Calculated properties

| Crystal | Symmetry | Case | Functional | Result |
|---|---|---|---|---|
| BaCa$_{2}$F$_{6}$ | Immm | - | HSE06 | calculated E$_{g}$ 8.92 eV |
| MgGa$_{2}$SiN$_{4}$ | I-42m | - | evGW@r2SCAN | calculated minimum direct band gap 5.112 eV |
| Ba$_{2}$TiOS$_{3}$ | Immm | - | r2SCAN+D3(BJ) | min. optical phonon freq. at Γ (imag. as negative) -415.1 cm^-1 |
| GaAlNP | R3m | (0001) biaxial strain, ε = -1% | BLYP+D3(BJ) | E$_{strain}$ 2.125 meV atom⁻¹; direction-averaged in-plane stress σ$_{ip}$ (positive for tension) -2.097 GPa |